Calculated properties

Task: estimate the DD-RSH-CAM result for a Cd(Ge) center in hexagonal GeO2.
Answer: distance between Cd and its nearest neighbor O in the +4 charge state 2.16 angstrom, off-center displacement of Cd (charge state +4) 2.36 angstrom, distance between Cd and its nearest neighbor O in the +3 charge state 1.99 angstrom, off-center displacement of Cd (charge state +3) 2.12 angstrom, distance between Cd and its nearest neighbor O in the +1 charge state 2.00 angstrom and off-center displacement of Cd (charge state +1) 1.60 angstrom

Q: What does DD-RSH-CAM give for Cd on W's site in WO3 in P21/c?
A: The distance between Cd and its nearest neighbor O in the +4 charge state is 2.03 angstrom, the off-center displacement of Cd (charge state +4) is 0.29 angstrom, the distance between Cd and its nearest neighbor O in the +3 charge state is 2.11 angstrom, the off-center displacement of Cd (charge state +3) is 0.27 angstrom, the distance between Cd and its nearest neighbor O in the +2 charge state is 2.12 angstrom and the off-center displacement of Cd (charge state +2) is 0.29 angstrom.

Task: estimate the DFT (r2SCAN) result for Cd on Al's site in MgAl2O4 spinel in Fd-3m.
Answer: distance between Cd and its nearest neighbor O in the 0 charge state 2.12 angstrom and off-center displacement of Cd (charge state 0) 0.00 angstrom